DFT results

Task: estimate the PET-MAD-S 1.6 (machine-learned potential) result for the rubidium sodium arsenide RbNa2As (space group Fm-3m).
Answer: longitudinal wave velocity of the polycrystalline aggregate 3.404 km/s, polycrystalline shear wave velocity 1.808 km/s and Debye temperature (elastic) 201.9 K

Q: What does PET-OMat-S (machine-learned potential) give for intermetallic TaPtAl (space group F-43m)?
A: The longitudinal wave velocity of the polycrystalline aggregate is 4.616 km/s, the polycrystalline shear wave velocity is 2.385 km/s and the Debye temperature (elastic) is 300.0 K.

Task: estimate the DFT-PBEsol result for fluorite-type cobalt disilicide (space group Fm-3m).
Answer: longitudinal wave velocity of the polycrystalline aggregate 7.729 km/s, polycrystalline shear wave velocity 4.004 km/s and Debye temperature (elastic) 575.1 K
Experimentally, CoSi2 (Fm-3m) has a Debye temperature of 520 K (calorimetric, low-temperature specific heat).

Task: estimate the DFT (r2SCAN) result for the rubidium iron selenide RbFeSe2 (space group I-4m2) (remark: not the ground state; doubtful: it relaxed to a cell whose proportions differ from the given one's by over 8%).
Answer: longitudinal wave velocity of the polycrystalline aggregate 3.489 km/s, polycrystalline shear wave velocity 1.911 km/s and Debye temperature (elastic) 208.6 K

Q: What does PET-OMat-S (machine-learned potential) give for intermetallic V6IrAl (space group Pm-3)?
A: The longitudinal wave velocity of the polycrystalline aggregate is 6.142 km/s, the polycrystalline shear wave velocity is 3.301 km/s and the Debye temperature (elastic) is 458.9 K.

Task: estimate the DFT-PBEsol result for Cd6 S2 Se3 Te1 (space group P31m).
Answer: longitudinal wave velocity of the polycrystalline aggregate 3.653 km/s, polycrystalline shear wave velocity 1.677 km/s and Debye temperature (elastic) 185.6 K

Q: What does DFT-PBEsol give for ordered AlP0.625Sb0.375 (space group Pm)?
A: The longitudinal wave velocity of the polycrystalline aggregate is 6.028 km/s, the polycrystalline shear wave velocity is 3.309 km/s and the Debye temperature (elastic) is 384.3 K.

Task: estimate the hybrid DFT (HSE06) result for intermetallic CoPt (space group Pmma) (remark: not the ground state).
Answer: longitudinal wave velocity of the polycrystalline aggregate 4.103 km/s, polycrystalline shear wave velocity 1.926 km/s and Debye temperature (elastic) 266.7 K

Task: estimate the HISS result for Hf2SiGe (space group Pmn21).
Answer: longitudinal wave velocity of the polycrystalline aggregate 5.101 km/s, polycrystalline shear wave velocity 2.955 km/s and Debye temperature (elastic) 377.0 K

Q: What does hybrid DFT (HSE06) give for intermetallic WMoNiAl (space group F-43m)?
A: The longitudinal wave velocity of the polycrystalline aggregate is 5.443 km/s, the polycrystalline shear wave velocity is 2.539 km/s and the Debye temperature (elastic) is 352.4 K.

Q: What does MACE-MPA-0 (machine-learned potential) give for intermetallic ScHfRuNi (space group F-43m)?
A: The longitudinal wave velocity of the polycrystalline aggregate is 4.851 km/s, the polycrystalline shear wave velocity is 2.429 km/s and the Debye temperature (elastic) is 319.5 K.

Q: What does DFT (r2SCAN) give for ordered InBr0.75Cl0.25 (space group Cm)?
A: The longitudinal wave velocity of the polycrystalline aggregate is 2.252 km/s, the polycrystalline shear wave velocity is 1.235 km/s and the Debye temperature (elastic) is 129.2 K.